First-principles data

According to r2SCAN meta-GGA, AlRuTi in Amm2 (under uniaxial strain of -1.5% in the [001] direction) has a longest Ti–X distance (X = first-shell neighbor) of 3.145 Å and an average transverse strain of 0.487 %.

At the r2SCAN meta-GGA level, CoTi2S4 in C2/m (at 6 GPa) shows a longest Ti–X distance (X = first-shell neighbor) of 2.453 Å and a relative volume change of -4.921 %.

At the DFT (PBEsol) level, Co6TiTa in Pmm2 ((001) biaxial strain, ε = -2%) shows a longest Ti–X distance (X = first-shell neighbor) of 2.660 Å and an out-of-plane strain normal to (001) of 2.102 %.

According to HSE06 hybrid DFT, Ca2Ti2SnO8 in C2/m (-3% uniaxial strain along [001]) has a longest Ti–X distance (X = first-shell neighbor) of 2.145 Å and an average transverse strain of 1.046 %.

At the r2SCAN meta-GGA level, Ti5In2 in C2/m (-1% uniaxial strain along [001]) shows a longest Ti–X distance (X = first-shell neighbor) of 3.213 Å and an average transverse strain of 0.360 %.

According to r2SCAN meta-GGA, ordered Hf1.5Ti0.5N in Amm2 ((001) biaxial strain, ε = -1%) has a longest Ti–X distance (X = first-shell neighbor) of 2.132 Å and an out-of-plane strain normal to (001) of 0.588 %.

At the r2SCAN meta-GGA level, Ti2WAl2 in C2/m (+1.2% biaxial strain in the (001) plane) shows a longest Ti–X distance (X = first-shell neighbor) of 3.338 Å and an out-of-plane strain normal to (001) of -0.729 %.

At the r2SCAN meta-GGA level, Al2TiO5 in Pnnm (at 10 GPa) shows a longest Ti–X distance (X = first-shell neighbor) of 1.803 Å and a relative volume change of -5.721 %.